When the (001) surface of ScAgSe2 in P212121 (13.1 Å film) is calculated with HSE06, the computed smallest direct gap is 1.875 eV.
We ran HSE06 on Ag4CdHgSi2Se2Te6 in Cm and found that its density is 5.933 g/cm³, its mean distance to the nearest neighbour is 2.536 Å, its lattice constant a is 12.58 Å, its lattice constant b is 8.802 Å, its lattice constant c is 8.719 Å and its β of the conventional cell is 90.74 °.